Relaxed structures from a DFT study of these cases:
- the reaction HBr(g) → HBr(surface, split or whole) on initially bare amorphous HfO2, after adsorbing 0.8 HBr per nm²
- the reaction HBr(g) → HBr(surface, split or whole) on initially bare amorphous HfO2, after adsorbing 2.5 HBr per nm²
- the removal of one surface atom as H2O(g) on initially bare amorphous HfO2, after adsorbing 2.5 HBr per nm²
- the reaction HBr(g) → HBr(surface, split or whole) on initially bare amorphous HfO2, after adsorbing 5.0 HBr per nm²
- the removal of one surface atom as HfBr4(g) on initially bare amorphous HfO2, after adsorbing 5.0 HBr per nm²
- the removal of one surface atom as H2O(g) on initially bare amorphous HfO2, after adsorbing 5.0 HBr per nm²

They can include metastable forms and reference structures, such as a clean host or a free molecule. Learned potentials proposed many of the starting structures, and made any amorphous part.

The starting surface (H6Hf28O59), relaxed in r2SCAN+rVV10 with the first 49 atoms held:
93
Lattice="11.0452 0 0 -0.3012 10.8186 0 0 0 31" pbc="T T F"
H 3.936 6.808 2
O 4.147 7.473 2.655
H 0.503 1.544 3.021
H 2.618 3.776 3.005
O 1.034 0.885 3.479
O 1.971 3.436 3.627
H 6.892 8.544 3.691
O 1.544 9.102 3.869
O 9.528 8.735 4.066
Hf 3.057 7.979 4.209
H 4.377 10.627 4.22
O 2.018 6.307 4.3
O 4.565 9.685 4.311
O 6.901 8.257 4.61
Hf -0.088 9.996 4.559
O 10.165 4.413 4.75
Hf 2.333 1.742 4.914
O 4.261 1.958 4.916
Hf 1.026 4.792 4.981
H 6.879 6.044 4.958
O 9.872 0.572 5.287
O 6.962 5.309 5.578
O 7.571 2.533 5.751
Hf 8.725 8.243 5.782
O 1.72 0.124 5.932
Hf 5.617 9.168 6.042
O 1.548 3.061 6.129
Hf 8.717 4.309 6.109
O 3.958 7.954 6.117
Hf 5.618 2.347 6.356
O 9.403 6.454 6.389
O 10.53 9.066 6.431
O 5.564 0.263 6.567
Hf 8.797 1.012 6.78
O 7.66 9.826 6.836
O 0.983 5.385 6.872
O 5.046 4.194 6.951
O 6.887 7.56 6.973
O 9.74 2.813 7.215
Hf 6.206 5.764 7.69
O 1.466 8.172 7.661
Hf 0.733 10.249 7.7
Hf -0.152 6.857 7.828
Hf 0.517 3.438 7.92
O 7.726 4.499 7.956
O 4.279 2.079 8.061
O 6.846 1.814 8.203
Hf 3.387 7.977 8.179
O 5.192 9.052 8.168
O 9.955 0.181 8.29
O 4.142 6.128 8.338
O 0.996 1.498 8.38
O 2.829 10.189 8.489
Hf 5.103 0.28 8.63
O 10.293 5.05 8.595
Hf 3.981 3.96 8.727
Hf 7.379 8.726 8.752
O 9.426 8.086 8.854
O 2.003 4.174 9.183
O 6.75 6.899 9.415
O 5.725 4.438 9.635
O 6.655 10.438 9.587
Hf 7.406 3.09 9.653
O 0.484 9.912 9.781
O 0.497 6.81 9.896
Hf 10.748 1.034 10.032
O -0.08 3.123 10.182
O 3.057 8.138 10.264
O 8.749 1.656 10.405
O 4.43 0.323 10.509
O 3.765 2.969 10.556
Hf 10.318 5.111 10.578
O 8.347 4.691 10.701
Hf 10.235 8.57 10.808
O 7.923 8.666 10.942
Hf 2.335 10.184 10.911
O 1.54 1.28 11.123
Hf 1.895 3.323 11.052
O 6.269 2.475 11.199
Hf 7.536 6.522 11.204
Hf 1.966 6.804 11.289
Hf 7.638 10.777 11.277
O 9.676 10.443 11.452
O 3.353 5.308 11.558
O 9.549 6.768 11.614
Hf 5.045 4.177 11.797
O 0.853 4.966 11.83
O 0.994 8.449 11.931
Hf 4.918 1.067 12.335
O 6.236 5.718 12.353
O 6.633 0.131 12.696
O 3.103 10.617 12.67
O 4.481 2.852 13.141

The surface at one coverage (BrH7Hf28O59), relaxed in r2SCAN+rVV10 with the first 49 atoms held:
95
Lattice="11.0452 0 0 -0.3012 10.8186 0 0 0 31" pbc="T T F"
H 3.936 6.808 2
O 4.147 7.473 2.655
H 0.503 1.544 3.021
H 2.618 3.776 3.005
O 1.034 0.885 3.479
O 1.971 3.436 3.627
H 6.892 8.544 3.691
O 1.544 9.102 3.869
O 9.528 8.735 4.066
Hf 3.057 7.979 4.209
H 4.377 10.627 4.22
O 2.018 6.307 4.3
O 4.565 9.685 4.311
O 6.901 8.257 4.61
Hf -0.088 9.996 4.559
O 10.165 4.413 4.75
Hf 2.333 1.742 4.914
O 4.261 1.958 4.916
Hf 1.026 4.792 4.981
H 6.879 6.044 4.958
O 9.872 0.572 5.287
O 6.962 5.309 5.578
O 7.571 2.533 5.751
Hf 8.725 8.243 5.782
O 1.72 0.124 5.932
Hf 5.617 9.168 6.042
O 1.548 3.061 6.129
Hf 8.717 4.309 6.109
O 3.958 7.954 6.117
Hf 5.618 2.347 6.356
O 9.403 6.454 6.389
O 10.53 9.066 6.431
O 5.564 0.263 6.567
Hf 8.797 1.012 6.78
O 7.66 9.826 6.836
O 0.983 5.385 6.872
O 5.046 4.194 6.951
O 6.887 7.56 6.973
O 9.74 2.813 7.215
Hf 6.206 5.764 7.69
O 1.466 8.172 7.661
Hf 0.733 10.249 7.7
Hf -0.152 6.857 7.828
Hf 0.517 3.438 7.92
O 7.726 4.499 7.956
O 4.279 2.079 8.061
O 6.846 1.814 8.203
Hf 3.387 7.977 8.179
O 5.192 9.052 8.168
O 9.934 0.186 8.293
O 4.167 6.137 8.312
O 0.982 1.488 8.368
Hf 5.138 0.293 8.643
O 10.322 5.053 8.618
O 2.805 10.188 8.551
Hf 7.392 8.722 8.748
Hf 4.01 3.966 8.758
O 9.423 8.084 8.843
O 2.035 4.072 9.142
O 6.773 6.895 9.413
Hf 7.468 3.131 9.624
O 5.772 4.438 9.629
O 6.677 10.446 9.581
O 0.466 9.929 9.723
Hf 10.747 1.046 10.025
O 0.494 6.841 9.954
O -0.062 3.127 10.196
O 3.072 8.123 10.257
O 8.743 1.659 10.403
O 4.452 0.22 10.535
O 3.833 2.841 10.574
Hf 10.402 5.155 10.609
O 8.407 4.72 10.683
Hf 10.277 8.555 10.803
Hf 2.282 10.084 10.766
O 7.933 8.666 10.945
Hf 1.941 3.275 11.015
O 1.556 1.241 11.102
O 3.424 5.261 11.125
O 6.316 2.574 11.221
Hf 7.587 6.54 11.199
Hf 7.669 10.765 11.27
O 9.698 10.45 11.435
Hf 2.1 6.791 11.465
O 9.588 6.785 11.669
Hf 5.069 4.274 11.755
O 0.968 4.942 11.827
O 1.035 8.639 11.818
Hf 4.99 1.253 12.186
O 6.267 5.763 12.344
O 6.639 0.258 12.647
O 3.131 10.64 12.687
O 4.458 2.95 13.1
H 2.732 10.334 13.507
Br 3.025 7.079 13.825

The surface at one coverage (Br3H9Hf28O59), relaxed in r2SCAN+rVV10 with the first 49 atoms held:
99
Lattice="11.0452 0 0 -0.3012 10.8186 0 0 0 31" pbc="T T F"
H 3.936 6.808 2
O 4.147 7.473 2.655
H 0.503 1.544 3.021
H 2.618 3.776 3.005
O 1.034 0.885 3.479
O 1.971 3.436 3.627
H 6.892 8.544 3.691
O 1.544 9.102 3.869
O 9.528 8.735 4.066
Hf 3.057 7.979 4.209
H 4.377 10.627 4.22
O 2.018 6.307 4.3
O 4.565 9.685 4.311
O 6.901 8.257 4.61
Hf -0.088 9.996 4.559
O 10.165 4.413 4.75
Hf 2.333 1.742 4.914
O 4.261 1.958 4.916
Hf 1.026 4.792 4.981
H 6.879 6.044 4.958
O 9.872 0.572 5.287
O 6.962 5.309 5.578
O 7.571 2.533 5.751
Hf 8.725 8.243 5.782
O 1.72 0.124 5.932
Hf 5.617 9.168 6.042
O 1.548 3.061 6.129
Hf 8.717 4.309 6.109
O 3.958 7.954 6.117
Hf 5.618 2.347 6.356
O 9.403 6.454 6.389
O 10.53 9.066 6.431
O 5.564 0.263 6.567
Hf 8.797 1.012 6.78
O 7.66 9.826 6.836
O 0.983 5.385 6.872
O 5.046 4.194 6.951
O 6.887 7.56 6.973
O 9.74 2.813 7.215
Hf 6.206 5.764 7.69
O 1.466 8.172 7.661
Hf 0.733 10.249 7.7
Hf -0.152 6.857 7.828
Hf 0.517 3.438 7.92
O 7.726 4.499 7.956
O 4.279 2.079 8.061
O 6.846 1.814 8.203
Hf 3.387 7.977 8.179
O 5.192 9.052 8.168
O 9.962 0.144 8.235
O 0.972 1.47 8.334
O 4.211 6.11 8.343
O 2.781 10.145 8.541
O 10.316 5.038 8.615
Hf 5.231 0.32 8.666
Hf 4.046 3.974 8.844
Hf 7.389 8.728 8.765
O 9.404 8.065 8.852
O 2.102 3.878 9.134
O 6.763 6.87 9.398
Hf 7.445 3.096 9.639
O 6.72 10.434 9.581
O 0.429 9.868 9.714
O 0.469 6.817 9.919
Hf 10.745 1.029 9.962
O 5.752 4.357 9.959
O 8.828 1.729 10.174
O -0.045 3.117 10.205
O 3.041 8.099 10.248
O 4.366 0.183 10.487
Hf 10.351 5.104 10.604
O 8.366 4.688 10.724
Hf 2.243 10.048 10.712
O 3.312 5.31 10.845
Hf 10.176 8.581 10.787
O 6.441 1.805 10.934
O 3.903 2.861 10.879
O 1.558 1.18 11.025
O 7.91 8.645 10.957
Hf 1.869 3.212 11.106
Hf 7.603 6.58 11.17
Hf 7.898 0.246 11.313
O 9.592 10.481 11.311
Hf 1.963 6.805 11.384
O 9.593 6.773 11.649
O 0.927 4.961 11.8
O 0.994 8.585 11.845
Hf 4.85 4.703 11.924
Hf 4.769 1.359 12.055
O 6.203 6.025 12.355
O 3.094 10.595 12.648
O 5.943 10.715 12.619
O 5.599 3.117 13.05
H 5.631 9.872 12.964
H 6.563 3.019 13.219
Br 8.656 1.885 13.372
H 2.498 10.632 13.403
Br 3.381 6.567 13.646
Br 2.692 2.846 13.653

The surface at one coverage (Br6H12Hf28O59), relaxed in r2SCAN+rVV10 with the first 49 atoms held:
105
Lattice="11.0452 0 0 -0.3012 10.8186 0 0 0 31" pbc="T T F"
H 3.936 6.808 2
O 4.147 7.473 2.655
H 0.503 1.544 3.021
H 2.618 3.776 3.005
O 1.034 0.885 3.479
O 1.971 3.436 3.627
H 6.892 8.544 3.691
O 1.544 9.102 3.869
O 9.528 8.735 4.066
Hf 3.057 7.979 4.209
H 4.377 10.627 4.22
O 2.018 6.307 4.3
O 4.565 9.685 4.311
O 6.901 8.257 4.61
Hf -0.088 9.996 4.559
O 10.165 4.413 4.75
Hf 2.333 1.742 4.914
O 4.261 1.958 4.916
Hf 1.026 4.792 4.981
H 6.879 6.044 4.958
O 9.872 0.572 5.287
O 6.962 5.309 5.578
O 7.571 2.533 5.751
Hf 8.725 8.243 5.782
O 1.72 0.124 5.932
Hf 5.617 9.168 6.042
O 1.548 3.061 6.129
Hf 8.717 4.309 6.109
O 3.958 7.954 6.117
Hf 5.618 2.347 6.356
O 9.403 6.454 6.389
O 10.53 9.066 6.431
O 5.564 0.263 6.567
Hf 8.797 1.012 6.78
O 7.66 9.826 6.836
O 0.983 5.385 6.872
O 5.046 4.194 6.951
O 6.887 7.56 6.973
O 9.74 2.813 7.215
Hf 6.206 5.764 7.69
O 1.466 8.172 7.661
Hf 0.733 10.249 7.7
Hf -0.152 6.857 7.828
Hf 0.517 3.438 7.92
O 7.726 4.499 7.956
O 4.279 2.079 8.061
O 6.846 1.814 8.203
Hf 3.387 7.977 8.179
O 5.192 9.052 8.168
O 9.976 0.166 8.23
O 1.01 1.469 8.31
O 4.16 6.131 8.365
O 2.825 10.2 8.546
Hf 5.191 0.322 8.636
O 10.314 5.072 8.64
Hf 4.035 3.978 8.716
O 9.355 8.12 8.691
Hf 7.324 8.684 8.752
O 2.183 3.854 9.359
O 6.8 6.816 9.439
O 6.642 10.464 9.534
Hf 7.428 3.18 9.613
O 5.703 4.241 9.638
O 0.436 9.891 9.684
Hf 10.75 1.07 9.949
O 0.348 6.995 9.946
O -0.047 3.12 10.031
O 8.816 1.718 10.155
O 2.872 8.178 10.254
O 4.367 0.353 10.547
Hf 10.247 5.08 10.631
Hf 10.012 8.58 10.618
Hf 2.263 10.154 10.619
O 8.246 4.702 10.779
O 7.925 8.756 10.779
O 1.575 1.155 11.064
O 6.574 1.948 11.125
Hf 7.945 0.158 11.15
Hf 1.766 3.159 11.35
O 9.613 10.52 11.32
Hf 7.396 6.594 11.394
O 1.041 5.084 11.473
O 9.431 6.804 11.506
Hf 1.813 6.909 11.525
H 4.676 7.116 11.544
O 3.888 3.016 11.599
O 5.476 7.715 11.608
O 3.573 6.002 11.83
O 0.822 8.855 11.862
Hf 5.015 1.396 12.132
O 6.218 5.113 12.436
H 5.474 8.049 12.523
H 6.84 4.411 12.676
O 6.316 10.817 12.714
H 0.733 8.977 12.821
Br 10.367 3.062 12.895
Hf 4.238 4.662 13.07
H 6.358 10.078 13.345
Br 3.158 10.277 13.297
O 2.377 3.732 13.35
Br 7.552 7.846 13.812
H 1.693 4.134 13.906
Br 1.151 6.914 14.047
Br 5.467 2.576 14.455
Br 4.391 5.933 15.213

The surface at one coverage (Br6H12Hf28O59), relaxed in r2SCAN+rVV10 with the first 49 atoms held:
105
Lattice="11.0452 0 0 -0.3012 10.8186 0 0 0 31" pbc="T T F"
H 3.936 6.808 2
O 4.147 7.473 2.655
H 0.503 1.544 3.021
H 2.618 3.776 3.005
O 1.034 0.885 3.479
O 1.971 3.436 3.627
H 6.892 8.544 3.691
O 1.544 9.102 3.869
O 9.528 8.735 4.066
Hf 3.057 7.979 4.209
H 4.377 10.627 4.22
O 2.018 6.307 4.3
O 4.565 9.685 4.311
O 6.901 8.257 4.61
Hf -0.088 9.996 4.559
O 10.165 4.413 4.75
Hf 2.333 1.742 4.914
O 4.261 1.958 4.916
Hf 1.026 4.792 4.981
H 6.879 6.044 4.958
O 9.872 0.572 5.287
O 6.962 5.309 5.578
O 7.571 2.533 5.751
Hf 8.725 8.243 5.782
O 1.72 0.124 5.932
Hf 5.617 9.168 6.042
O 1.548 3.061 6.129
Hf 8.717 4.309 6.109
O 3.958 7.954 6.117
Hf 5.618 2.347 6.356
O 9.403 6.454 6.389
O 10.53 9.066 6.431
O 5.564 0.263 6.567
Hf 8.797 1.012 6.78
O 7.66 9.826 6.836
O 0.983 5.385 6.872
O 5.046 4.194 6.951
O 6.887 7.56 6.973
O 9.74 2.813 7.215
Hf 6.206 5.764 7.69
O 1.466 8.172 7.661
Hf 0.733 10.249 7.7
Hf -0.152 6.857 7.828
Hf 0.517 3.438 7.92
O 7.726 4.499 7.956
O 4.279 2.079 8.061
O 6.846 1.814 8.203
Hf 3.387 7.977 8.179
O 5.192 9.052 8.168
O 10.003 0.168 8.229
O 1.008 1.499 8.365
O 4.17 6.159 8.356
Hf 5.265 0.348 8.644
O 2.777 10.179 8.564
O 10.319 5.056 8.65
O 9.388 8.096 8.749
Hf 4.046 3.948 8.833
Hf 7.341 8.723 8.77
O 2.048 4.047 9.187
O 6.801 6.857 9.449
Hf 7.43 3.211 9.616
O 5.793 4.385 9.578
O 6.703 10.48 9.574
O 0.443 9.845 9.722
Hf 10.746 1.052 9.979
O 0.408 6.897 9.987
O 8.828 1.749 10.187
O -0.038 3.126 10.271
O 2.981 8.121 10.292
O 4.404 0.231 10.497
Hf 10.256 5.125 10.63
Hf 2.278 10.169 10.617
O 3.853 2.809 10.71
Hf 10.015 8.574 10.67
O 8.289 4.745 10.768
O 7.927 8.707 10.834
H 4.76 7.693 10.991
O 1.602 1.163 11.053
O 6.495 1.996 11.064
Hf 1.917 3.269 11.118
O 3.334 5.315 11.089
Hf 7.917 0.275 11.302
O 9.603 10.489 11.289
Hf 7.372 6.643 11.362
Hf 1.938 6.742 11.39
H 4.178 5.22 11.579
O 9.431 6.816 11.596
O 5.444 7.784 11.677
O 0.876 5.011 11.823
Hf 4.829 1.557 11.969
O 0.855 8.63 11.957
O 5.909 10.64 12.445
O 3.285 10.306 12.673
Br 6.023 4.955 12.931
H 0.794 8.802 12.904
Hf 5.103 9.095 13.242
H 2.722 10.39 13.456
Br 8.761 1.496 13.575
Br 2.777 2.728 13.623
Br 2.945 7.208 13.803
Br 7.444 8.055 13.915
H 6.697 1.77 13.99
O 5.71 1.933 13.962
H 5.563 2.802 14.36
Br 4.694 9.753 15.648

The surface at one coverage (Br9H15Hf28O59), relaxed in r2SCAN+rVV10 with the first 49 atoms held:
111
Lattice="11.0452 0 0 -0.3012 10.8186 0 0 0 31" pbc="T T F"
H 3.936 6.808 2
O 4.147 7.473 2.655
H 0.503 1.544 3.021
H 2.618 3.776 3.005
O 1.034 0.885 3.479
O 1.971 3.436 3.627
H 6.892 8.544 3.691
O 1.544 9.102 3.869
O 9.528 8.735 4.066
Hf 3.057 7.979 4.209
H 4.377 10.627 4.22
O 2.018 6.307 4.3
O 4.565 9.685 4.311
O 6.901 8.257 4.61
Hf -0.088 9.996 4.559
O 10.165 4.413 4.75
Hf 2.333 1.742 4.914
O 4.261 1.958 4.916
Hf 1.026 4.792 4.981
H 6.879 6.044 4.958
O 9.872 0.572 5.287
O 6.962 5.309 5.578
O 7.571 2.533 5.751
Hf 8.725 8.243 5.782
O 1.72 0.124 5.932
Hf 5.617 9.168 6.042
O 1.548 3.061 6.129
Hf 8.717 4.309 6.109
O 3.958 7.954 6.117
Hf 5.618 2.347 6.356
O 9.403 6.454 6.389
O 10.53 9.066 6.431
O 5.564 0.263 6.567
Hf 8.797 1.012 6.78
O 7.66 9.826 6.836
O 0.983 5.385 6.872
O 5.046 4.194 6.951
O 6.887 7.56 6.973
O 9.74 2.813 7.215
Hf 6.206 5.764 7.69
O 1.466 8.172 7.661
Hf 0.733 10.249 7.7
Hf -0.152 6.857 7.828
Hf 0.517 3.438 7.92
O 7.726 4.499 7.956
O 4.279 2.079 8.061
O 6.846 1.814 8.203
Hf 3.387 7.977 8.179
O 5.192 9.052 8.168
O 10.008 0.181 8.211
O 4.169 6.148 8.32
O 1.038 1.508 8.43
O 2.808 10.18 8.543
Hf 5.229 0.333 8.637
O 10.328 5.055 8.644
O 9.384 8.117 8.729
Hf 4.022 3.968 8.806
Hf 7.326 8.692 8.775
O 2.035 4.062 9.149
O 6.705 6.877 9.491
O 6.714 10.467 9.545
Hf 7.372 3.183 9.626
O 5.757 4.345 9.608
O 0.472 9.928 9.729
Hf 10.685 1.088 9.942
O 0.43 6.926 9.954
O 8.799 1.783 10.221
O -0.031 3.151 10.266
O 2.99 8.147 10.279
O 4.443 0.195 10.504
O 8.282 4.78 10.65
Hf 10.286 5.13 10.638
Hf 10.067 8.594 10.632
Hf 2.343 10.054 10.648
O 3.781 2.752 10.686
O 7.935 8.652 10.841
O 3.31 5.298 10.948
Hf 1.91 3.409 11.114
O 6.471 1.864 11.168
O 9.555 10.509 11.231
Hf 7.88 0.225 11.256
O 1.391 1.225 11.264
Hf 7.531 6.574 11.338
H 4.148 5.256 11.445
Hf 1.976 6.803 11.462
O 9.521 6.829 11.515
O 0.927 5.074 11.786
O 0.873 8.685 11.896
Hf 4.656 1.544 12.008
H 1.12 0.966 12.199
O 2.995 10.756 12.558
Br 5.875 4.996 12.806
H 0.734 9.071 12.798
Br 5.91 9.856 12.949
O 8.549 1.237 13.181
H 8.669 2.213 13.239
H 2.397 10.793 13.328
O 7.652 7.235 13.37
Br 9.416 4.326 13.547
H 9.386 0.855 13.559
Br 2.83 3.019 13.601
H 7.412 8.153 13.575
Br 2.863 7.158 13.776
O 5.651 1.824 13.976
Br 0.392 0.048 14.059
H 6.474 1.335 14.138
H 5.691 2.614 14.555
Hf 7.628 5.931 15.003
Br 5.852 7.325 16.034
Br 6.908 3.77 16.168
Br 9.55 6.792 16.27

The surface at one coverage (Br9H15Hf28O59), relaxed in r2SCAN+rVV10 with the first 49 atoms held:
111
Lattice="11.0452 0 0 -0.3012 10.8186 0 0 0 31" pbc="T T F"
H 3.936 6.808 2
O 4.147 7.473 2.655
H 0.503 1.544 3.021
H 2.618 3.776 3.005
O 1.034 0.885 3.479
O 1.971 3.436 3.627
H 6.892 8.544 3.691
O 1.544 9.102 3.869
O 9.528 8.735 4.066
Hf 3.057 7.979 4.209
H 4.377 10.627 4.22
O 2.018 6.307 4.3
O 4.565 9.685 4.311
O 6.901 8.257 4.61
Hf -0.088 9.996 4.559
O 10.165 4.413 4.75
Hf 2.333 1.742 4.914
O 4.261 1.958 4.916
Hf 1.026 4.792 4.981
H 6.879 6.044 4.958
O 9.872 0.572 5.287
O 6.962 5.309 5.578
O 7.571 2.533 5.751
Hf 8.725 8.243 5.782
O 1.72 0.124 5.932
Hf 5.617 9.168 6.042
O 1.548 3.061 6.129
Hf 8.717 4.309 6.109
O 3.958 7.954 6.117
Hf 5.618 2.347 6.356
O 9.403 6.454 6.389
O 10.53 9.066 6.431
O 5.564 0.263 6.567
Hf 8.797 1.012 6.78
O 7.66 9.826 6.836
O 0.983 5.385 6.872
O 5.046 4.194 6.951
O 6.887 7.56 6.973
O 9.74 2.813 7.215
Hf 6.206 5.764 7.69
O 1.466 8.172 7.661
Hf 0.733 10.249 7.7
Hf -0.152 6.857 7.828
Hf 0.517 3.438 7.92
O 7.726 4.499 7.956
O 4.279 2.079 8.061
O 6.846 1.814 8.203
Hf 3.387 7.977 8.179
O 5.192 9.052 8.168
O 10.027 0.183 8.193
O 4.168 6.152 8.341
O 1.054 1.514 8.443
O 2.791 10.162 8.545
Hf 5.263 0.345 8.641
O 10.309 5.056 8.623
Hf 4.029 3.948 8.82
O 9.394 8.119 8.762
Hf 7.35 8.711 8.757
O 2.038 4.108 9.168
O 6.783 6.843 9.438
Hf 7.372 3.193 9.636
O 5.753 4.383 9.615
O 6.724 10.476 9.554
O 0.46 9.898 9.744
Hf 10.676 1.083 9.938
O 0.384 6.915 9.995
O 8.794 1.771 10.163
O -0.03 3.153 10.259
O 2.936 8.107 10.282
O 4.434 0.156 10.477
Hf 10.243 5.135 10.598
Hf 2.335 10.028 10.631
O 3.77 2.729 10.693
O 8.276 4.724 10.747
Hf 10.019 8.587 10.719
O 7.894 8.675 10.815
O 6.438 1.925 11.056
Hf 1.909 3.405 11.127
O 3.296 5.274 11.098
O 9.56 10.523 11.213
Hf 7.876 0.254 11.283
O 1.401 1.195 11.284
Hf 7.403 6.625 11.311
Hf 1.93 6.774 11.472
H 4.13 5.187 11.595
O 9.407 6.787 11.559
O 0.839 5.062 11.823
Hf 4.723 1.468 11.995
O 5.706 7.879 12.027
O 0.848 8.652 11.954
H 5.75 8.868 12.121
H 1.194 0.995 12.222
O 5.94 10.552 12.501
O 3.076 10.648 12.556
H 5.046 7.559 12.67
H 0.761 8.953 12.883
Br 6.153 5.127 13.093
Br 8.869 1.752 13.413
H 6.119 10.403 13.45
H 2.583 10.606 13.389
Br 2.751 2.97 13.596
Br 2.919 7.191 13.792
Br 8.668 8.796 13.762
O 5.617 2.023 13.931
H 5.968 2.927 14.015
Br 0.517 10.707 14.511
H 6.124 1.442 14.552
Hf 9.128 10.773 15.557
Br 6.522 10.699 15.874
Br 9.826 2.043 16.84
Br 9.618 9.155 17.347

The surface at one coverage (Br12H18Hf28O59), relaxed in r2SCAN+rVV10 with the first 49 atoms held:
117
Lattice="11.0452 0 0 -0.3012 10.8186 0 0 0 31" pbc="T T F"
H 3.936 6.808 2
O 4.147 7.473 2.655
H 0.503 1.544 3.021
H 2.618 3.776 3.005
O 1.034 0.885 3.479
O 1.971 3.436 3.627
H 6.892 8.544 3.691
O 1.544 9.102 3.869
O 9.528 8.735 4.066
Hf 3.057 7.979 4.209
H 4.377 10.627 4.22
O 2.018 6.307 4.3
O 4.565 9.685 4.311
O 6.901 8.257 4.61
Hf -0.088 9.996 4.559
O 10.165 4.413 4.75
Hf 2.333 1.742 4.914
O 4.261 1.958 4.916
Hf 1.026 4.792 4.981
H 6.879 6.044 4.958
O 9.872 0.572 5.287
O 6.962 5.309 5.578
O 7.571 2.533 5.751
Hf 8.725 8.243 5.782
O 1.72 0.124 5.932
Hf 5.617 9.168 6.042
O 1.548 3.061 6.129
Hf 8.717 4.309 6.109
O 3.958 7.954 6.117
Hf 5.618 2.347 6.356
O 9.403 6.454 6.389
O 10.53 9.066 6.431
O 5.564 0.263 6.567
Hf 8.797 1.012 6.78
O 7.66 9.826 6.836
O 0.983 5.385 6.872
O 5.046 4.194 6.951
O 6.887 7.56 6.973
O 9.74 2.813 7.215
Hf 6.206 5.764 7.69
O 1.466 8.172 7.661
Hf 0.733 10.249 7.7
Hf -0.152 6.857 7.828
Hf 0.517 3.438 7.92
O 7.726 4.499 7.956
O 4.279 2.079 8.061
O 6.846 1.814 8.203
Hf 3.387 7.977 8.179
O 5.192 9.052 8.168
O 9.934 0.167 8.257
O 0.988 1.451 8.323
O 4.188 6.142 8.433
O 2.783 10.184 8.533
Hf 5.135 0.309 8.656
O 10.37 5.09 8.703
O 9.384 8.083 8.71
Hf 7.337 8.809 8.768
Hf 4.107 3.943 8.867
O 2.165 3.951 9.091
O 6.798 6.968 9.47
Hf 7.46 3.02 9.62
O 6.506 10.524 9.646
O 0.36 9.866 9.725
O 5.974 4.518 9.764
Hf 10.733 1.061 9.945
O 0.003 3.111 10.075
O 0.358 6.986 10.09
O 2.851 8.206 10.241
O 8.806 1.596 10.293
O 4.237 0.409 10.517
Hf 2.228 10.183 10.625
O 3.925 3.042 10.71
O 8.491 4.384 10.724
Hf 10.418 5.12 10.682
Hf 9.982 8.5 10.674
O 8.08 9.111 10.658
O 1.52 1.13 11.022
O 6.471 2.053 11.133
Hf 1.941 3.131 11.134
Hf 7.211 5.861 11.078
O 9.129 6.684 11.281
Hf 7.822 0.159 11.391
O 1.423 5.126 11.355
Hf 1.967 6.992 11.569
O 9.752 10.602 11.631
Br 4.561 6.425 12.027
O 0.705 8.658 11.997
Hf 4.757 1.637 12.055
O 5.779 10.763 12.445
H 10.152 10.759 12.514
O 3.031 2.665 12.88
H 0.624 8.964 12.925
Br 10.832 3.455 13.018
H 5.676 10.189 13.215
Br 2.99 10.254 13.231
Br 7.18 5.06 13.601
Br 8.034 8.676 13.584
H 2.659 2.471 13.754
Br 8.356 1.443 13.899
O 5.351 2.126 14.088
Br 1.75 6.746 14.179
H 6.223 1.806 14.408
H 5.224 5.284 14.643
H 4.714 2.175 14.839
H 3.709 5.91 14.757
Br -0.122 10.457 14.763
H 10.928 3.393 15.165
O 4.432 5.421 15.242
H 4.027 4.526 15.564
Hf 8.465 10.178 15.723
O 0.081 3.299 16.139
Br 5.942 10.239 16.084
Br 3.118 2.831 16.204
H 1.077 3.089 16.215
H 10.561 2.549 16.525
Br 9.01 8.254 17.174
Br 9.231 1.239 17.448
